Simulation summary

At the DFT-r2SCAN level, ZnTa2O6 [P42/mnm] shows a formation energy of -2.78 eV/atom.
At the SevenNet-0 (machine-learned potential) level, AlBAsSb [R3m] (remark: doubtful: it relaxed to a cell whose proportions differ from the given one's by over 8%) shows a formation energy of 0.18 eV/atom.
According to DFT-r2SCAN, MnSnF6 [P-1] has a formation energy of -2.82 eV/atom.
At the DFT-r2SCAN level, Ba2Ag2AsBi [P-6m2] shows a formation energy of -0.84 eV/atom.
According to DFT-r2SCAN, ZnPtSn [F-43m] has a formation energy of -0.49 eV/atom.
According to PBEsol+D3(BJ), ordered Mg0.5Zn0.5S [R3m] (remark: doubtful: it includes the strain energy of another functional's geometry) has a formation energy of -1.16 eV/atom.
According to optB88-vdW, ReSeTe [Pm] has a formation energy of 0.01 eV/atom.
At the DFT-HSE06 level, ordered Cs1.5Rb0.5N3I [P4] shows a formation energy of -0.64 eV/atom.
At the LAK level, ScTa2Ru3 [P4/mmm] shows a formation energy of -0.63 eV/atom.
According to DFT-r2SCAN, zinc germanate [Imma] has a formation energy of -1.72 eV/atom.
According to DFT-HSE06, φ-AgIn2 [I4/mcm] has a formation energy of -0.05 eV/atom.
According to DFT-HSE06, stannite-type Cu2HgGeTe4 has a formation energy of -0.23 eV/atom.
At the DFT-PBEsol level, ordered GeS0.125Se0.375Te0.5 [R-3m] shows a formation energy of -0.15 eV/atom.
At the DFT (LDA) level, SbInF6 [R-3] shows a formation energy of -2.56 eV/atom.
According to DFT-r2SCAN, NiZnGe [P4/nmm] has a formation energy of -0.16 eV/atom.
According to DFT-HSE06, HfRu2P2 [I4/mmm] has a formation energy of -1.00 eV/atom.